Simulation summary

Compound; Space group; System; Theory; Remark; Surface formation energy [J/m²]; observed
trigonal AgSbSeTe; #156; (11-20) slab, 8.5 Å film; PBE; -; 0.2; -
MgCd2C3N6; C2/m; (010) surface, 5.2 Å film; PBEsol; -; 0.5; -
orthorhombic Fe₂Co; #69; (100) slab, 4.3 Å film; PBE; -; 2.6; -
Al2O3; R-3; (11-20) surface, 9.6 Å film; LDA; doubtful: it includes the strain energy of another functional's geometry; 2.3; Al2O3 (phase not stated): mean surface energy 0.905 J/m² (polycrystal)
orthorhombic SiO₂ (silicon(IV) oxide); #33; (010) slab, 14.2 Å film; PBE; -; 1.9; SiO2 (amorphous): mean surface energy 0.26 J/m² (296 K, total surface energy (enthalpy), heat of solution)
rhombohedral Ba₂N (dibarium nitride); #166; (11-20) slab, 11.8 Å film; r2SCAN; -; 0.3; -
rhombohedral AuAg; #166; (11-20) slab, 5.9 Å film; PW91; doubtful: it includes the strain energy of another functional's geometry; 0.9; -
hexagonal PtAu; #187; (11-20) slab, 8.3 Å film; EAM (force field); -; 0.8; -